Compound & Space group & System & Theory & Remark & Result \\
\hline
PbAl2O4(120) surface & Ama2, #40 & half a layer of O termination above O and Al, from the bulk band edges & r2SCAN & - & ionization potential 6.88 eV \\
TlBeBr3 & C2/m, #12 & - & r2SCAN+rVV10 & - & volume per atom 28.1 Å³/atom \\
Bi2Te2Se0.6S0.4 & R-3m, #166 & random mixed crystal & HSE06 & - & calculated bowing constant of the band gap 0.09 eV \\
LaSiO3F(10-10) surface & P-62c, #190 & 2 O termination above 2 La & r2SCAN & - & surface relaxation Δz of the outer O atoms (relative to the slab center, outward positive) -0.06 Å \\
Mn3Sn2Ge(0001) surface & P6/mmm, #191 & Mn3Ge termination above 2 Sn and, on the other side, 2 Sn termination above Mn3Ge & r2SCAN & - & mean surface energy γ 0.95 J/m^2; directionally averaged mean tensile surface stress f 0.3 N/m \\
witherite (BaCO3) & Pnma & Na on Ba's site & HSE06 & further charges may be stable & acceptor ionization energy (0/−1) 0.69 eV; acceptor level (0/−1) below Ec 5.58 eV \\
CaGeSiO5 & C2/c, #15 & Fe incorporated on the Ge sublattice (Fe_Ge), in the growth that favours it most & r2SCAN with HSE06 band edges & further charges may be stable & energy of formation for net charge +1 with the electron chemical potential at the VBM -0.35 eV; energy of formation for net charge 0 with the electron chemical potential at the VBM 0.84 eV; energy of formation for net charge -1 with the electron chemical potential at the VBM 3.32 eV; energy of formation for net charge -2 with the electron chemical potential at the VBM 8.23 eV \\
Al2Se3 & Cc, #9 & Be incorporated on the Al sublattice (Be_Al), site 4a at 0.16 0.4 0.49 & r2SCAN with HSE06 band edges & further charges may be stable & unpaired electron number in the q = 0 state 1; unpaired electron number in the q = -1 state 0.00 \\
La2C2Cl(101) surface & C2/c, #15 & La termination above C2Cl & r2SCAN & - & WF 1.61 eV \\
TmOsB4 & Pbam & (041) surface, ending in 2 B over B & r2SCAN & - & WF 4.39 eV \\
3C-SiC & F-43m & Si on C's site & HSE06 & - & donor level (+1/0) above Ev 0.38 eV; donor ionization energy (+1/0) 1.85 eV \\
CsCl-type GdCd(110) surface & - & GdCd termination above GdCd & r2SCAN & - & surface relaxation Δz of the outer Gd atoms (relative to the slab center, outward positive) 0.01 Å; surface relaxation Δz of the outer Cd atoms (relative to the slab center, outward positive) -0.06 Å \\
Ba5Ta4O15 & P-3m1 & (10-10) surface, ending in half a plane of O over Ba2TaO2 & r2SCAN & - & occupied surface-state level above the bulk VBM 0.13 eV; tensile surface stress τ averaged over in-plane directions -0.3 N/m \\
wurtzite AlN & - & Mg incorporated on the Al sublattice adjacent to a missing Al atom (Mg_Al–v_Al) & HSE06 & Mg_Al–v_Al(-4) may not be converged; Mg_Al–v_Al can rearrange into a lower defect & defect magnetic moment μ in the q = -4 state 0 μ_B \\
CuAlTeS & I212121 & (110) surface, ending in CuAlS2 over CuAlTe2, from the bulk band edges & r2SCAN & - & E_vac − E_CBM 4.05 eV \\
CaGa2S4 & Fddd, #70 & native Ga interstitial (Ga_i), in the growth that favours it most & r2SCAN with HSE06 band edges & - & formation energy with the Fermi level at midgap 1.57 eV \\